LAK on r²SCAN geometries gives an In atom (with a share of the trapped electrons; neighbours O at 2.16, 2.19 and 2.21 Å; nearest metal Zn at 2.64 Å; 3.49 Å from the defect) at interstitial H (charge -1; as a hydroxyl; nearest metals Zn at 2.4 Å, Zn at 2.5 Å, Zn at 2.5 Å, Ga at 2.7 Å and In at 2.8 Å) in amorphous In-Ga-Zn-O (In:Ga:Zn = 5:1:6) (remark: such values missed their lab check, which had only other elements; a learned potential made the glass; it may ionize in a larger cell; metals trap two of the electrons, and in HSE06 such forms are almost never as stable as charge +1; includes a lasting rearrangement of the glass) a ¹¹⁵In NQCC (C_Q) of -240 MHz and an asymmetry parameter η of the electric field gradient tensor of 0.50.

r²SCAN+rVV10 predicts that the etch step (*C)3SiH + OH(g) → (*C)3Si• + H2O(g) (OH• taking H) on 4H-SiC(0001):H (1 H per top Si) (periodic slab with a lateral area of 0.98 nm²) (remark: on the hexagonally stacked one of this polytype's two terraces) has a calculated thin-slab bandgap (before the etch step, surface states included) of 2.84 eV and a calculated HOMO–LUMO gap of the thin slab after the step (including surface states, any gaseous product removed) of 1.74 eV.

B2GP-PLYP-D3(BJ)//ωB97X-D3(BJ) gives the NH2CHCH2NH2⁻ + H dissociation channel of electron attachment to an isolated H2NCH2CH2NH2 molecule (parent molecule: ethylenediamine) (remark: not checked against measurements) a thermodynamic energy threshold E_thr at 0 K of 3.96 eV.

rev-vdW-DF2//r²SCAN+rVV10 predicts that the reaction In* + F* + HCl(g) → InCl* + HF(g) at a top In atom (originally bonded to 6 F) on InF3(01-12) facet (lateral cell area of 1.17 nm²) (remark: not checked against measurements) has a ΔE_uptake of the ligand of -0.35 eV.